Computed values

Crystal  Symmetry  measured  Theory  Formation energy [eV per atom]
rhombohedral ScOCl  R$\bar{3}$m  ScOCl (Pmmn): formation enthalpy = -957.3 kJ/mol, or -3.307 eV/atom (298 K)  vdW-DF3-opt2  -3.2